First-principles data

Task: estimate the r²SCAN+rVV10 result for C16H22N2 in P-1.
Answer: distance to the next valence band 0.05 eV

Q: What does DFT (r2SCAN) give for Eu2W3O12 in C2/c?
A: The effective density of valence states at 300 K is 6.4e+20 per cm³, the distance to the next valence band of its spin is 0.00 eV and the distance to the valence top of the other spin is 0.17 eV.

Task: estimate the r²SCAN+U result for CrMoF6 in R-3.
Answer: field gradient Vzz (Cr) -0.34 ×10²¹ V/m², field gradient's asymmetry (Cr) 0.00, quadrupole coupling size (Cr) 1.22 MHz, highest NQR line (Cr) 0.608 MHz, field gradient Vzz (Mo) -0.79 ×10²¹ V/m² and field gradient's asymmetry (Mo) 0.00

Q: What does hybrid DFT (HSE06) give for Mg3VO4 in P2/c?
A: The sizes of the largest moments within atomic spheres (V) is 2.20 μB.

Task: estimate the DFT (r2SCAN) result for HfTiAg2Ge4 in P4mm.
Answer: states at the Fermi level 0.40 per eV per atom

Task: estimate the r²SCAN+rVV10 result for Tl3ZnBr5 in I4/mcm.
Answer: mean Bader basin volume (Tl) 30.1 Å³, mean Bader basin volume (Zn) 13.2 Å³ and mean Bader basin volume (Br) 34.6 Å³

Task: estimate the DFT (r2SCAN) result for Ti4In2CN in P-3m1.
Answer: plasma frequency 3.07 eV, rms Fermi velocity 3.56 ×10⁵ m/s, resistivity times mean free path 20.9 ×10⁻¹⁶ Ω m², lowest plasma frequency 2.13 eV, highest plasma frequency 3.44 eV and resistivity times mean free path along best axis 16.0 ×10⁻¹⁶ Ω m²

Q: What does DFT (r2SCAN) give for Sr2Ag4Sn3Bi in P-4m2?
A: The nearest neighbours (Ag–Sn) is 2.69 Å, the nearest neighbours (Ag–Bi) is 2.91 Å and the nearest neighbours (Sr–Sn) is 3.59 Å.

Task: estimate the r²SCAN with spin–orbit coupling result for Ba2PtSnO6 in R-3m.
Answer: valence spin splitting 0.00 meV, valence spin splitting coefficient α 0.00 eV Å, conduction spin splitting 0.00 meV and conduction spin splitting coefficient α 0.00 eV Å

Q: What does r²SCAN with spin–orbit coupling give for Hg(AsF6)Br in P1?
A: The valence spin splitting is 13 meV, the valence spin splitting coefficient α is 0.11 eV Å, the conduction spin splitting is 0.00 meV and the conduction spin splitting coefficient α is 0.10 eV Å.

Task: estimate the DFT (r2SCAN) result for Co5Ir in C2/m.
Answer: states at the Fermi level per eV per atom of its element (Co 3d) 0.65 and states at the Fermi level per eV per atom of its element (Ir 5d) 0.52

Task: estimate the r²SCAN+U result for Cs2BaCo2O6 in C2/m.
Answer: nearest neighbours (Co–O) 1.67 Å, nearest neighbours (Ba–O) 2.65 Å and nearest neighbours (Cs–O) 3.16 Å